First-principles data

BaLaAl$_2$Si$_2$ [P6/mmm, no. 191], neutral barium antisite on the lanthanum site (Ba$_\text{La}$), 36-site supercell by PW91 => D(E) averaged from about 0.4 eV below to about 0.4 eV above E$_F$ 0.535 states/eV per atom